Simulation summary

Sr3Fe2O5 in Immm, at 2 GPa by SevenNet-l3i5 (machine-learned potential) → atomic volume 15 Å^3/atom
InSi₃C₃N in Pm by DFT-PBEsol → lowest Γ-point phonon frequency excluding acoustic modes (imaginary reported as negative) 140.3 cm^-1, ε∞ (isotropic average) 7.207, mean long-wavelength refractive index 2.684
InAl₂AsBi₂ in P3m1 by MS1 → atomic volume 31 Å^3/atom
Cd₂GeSe₄ in I4̄ by hybrid DFT (HSE06) → lattice parameter along the a axis 5.753 Å, cell length c 11.60 Å, theoretical density 5.308 g/cm^3, average nearest-neighbor distance 2.460 Å